DFT results

[r²SCAN] Zn2Ge2PAs3 in P1, no. 1, ε_[100] = +2%, uniaxial: lattice constant a = 6.976 Å, lattice constant b = 6.872 Å, lattice constant c = 7.896 Å, density = 4.973 g/cm³, mean distance to the nearest neighbour = 2.385 Å, shortest distance from As to its first shell of neighbours = 2.378 Å